When orthorhombic MgLaZn2In (No. 22) (chemically ordered, F222) is calculated with MACE-MPA-0 (machine-learned potential), the ΔHf is -0.36 eV/atom.